We ran r²SCAN+rVV10 on Rb₃AuPb₄ in P4̄m2 and found that its net moment is 0.0 μB/atom.